{"compound": "N1 S1 Ta1", "space_group": "P4/nmm", "method": "hybrid DFT (HSE06)", "calculated bandgap [eV]": 0.9}
{"compound": "Hf1 S1 Se3 Ti1", "space_group": "C2/m", "method": "HSEsol", "calculated bandgap [eV]": 0.3}
{"compound": "hexagonal close-packed Ru (10-10) surface", "system": "9.3 Å thick", "method": "DFT (PBE)", "calculated bandgap [eV]": 0.0, "measured": "bulk Ru (hexagonal, P63/mmc): band gap 0 eV (a metal, no gap)"}
{"compound": "ordered Ta0.5Nb0.5P (010) surface", "space_group": "Cm", "system": "5.0 Å thick", "method": "hybrid DFT (HSE06)", "calculated bandgap [eV]": 0.0}